When Zr2NiLaN4 [No. 63] is calculated with DFT (r2SCAN), the field gradient Vzz (La) is -10.3 ×10²¹ V/m², the field gradient's asymmetry (La) is 0.65, the quadrupole coupling size (La) is 51.5 MHz, the highest NQR line (La) is 10.5 MHz, the field gradient Vzz (Ni) is -3.75 ×10²¹ V/m² and the field gradient's asymmetry (Ni) is 0.59.

We ran r2SCAN+U on PuAgSr2O6 [No. 12] and found that its electrons per atom (filled shells, Ag 4d) is 9.7, its band centre from the valence band top (filled shells, Ag 4d) is -2.25 eV, its electrons per atom (filled shells, Pu 6d) is 1.7, its band centre from the valence band top (filled shells, Pu 6d) is -4.31 eV, its electrons per atom (filled shells, Pu 5f) is 4.7 and its band centre from the valence band top (filled shells, Pu 5f) is -2.70 eV.

When YScSb2 [P4/mmm] is calculated with r2SCAN+rVV10, the absorption of a small sphere in water (400 to 700 nm) is 13 μm²/μm³ and the absorption of a small sphere in water (700 to 1350 nm) is 4.5 μm²/μm³.

When ordered Cs0.5Li0.5BiSe2 [No. 63] is calculated with r2SCAN+rVV10, the energy above hull is 21 meV/atom, the cohesive energy is 3.15 eV/atom, the density is 6.21 g/cm³ and the formation energy with spin-orbit coupling is -0.792 eV/atom.

When In2AuLa8 [No. 12] is calculated with DFT (r2SCAN) (remark: metallic, and in good metals electrons carry most of the heat), the bulk over shear modulus is 2.67, the longitudinal sound speed is 2.86 km/s, the transverse sound speed is 1.43 km/s, the mean sound speed is 1.61 km/s, the Debye temperature is 149 K and the minimum lattice thermal conductivity is 0.31 W/(m K).

When CrB2F8 [No. 12] is calculated with r2SCAN+U+rVV10, the quadrupole coupling size (B) is 0.760 MHz and the highest NQR line (B) is 0.418 MHz.

We ran DFT (r2SCAN) on GaY2S [No. 63] and found that its width of hyperbolic range is 0.00 eV and its mean interband ε2 from 800 to 2500 nm is 26.

We ran DFT (r2SCAN) on Cr2SrP2 [No. 139] and found that its unscreened plasma energy of free electrons is 3.30 eV, its least unscreened plasma energy over polarisations is 1.82 eV, its lowest plasmon is 16.29 eV, its sunlight absorbed by an opaque piece is 58 %, its daylight through a 10 nm film is 44 % and its width of hyperbolic range is 0.00 eV.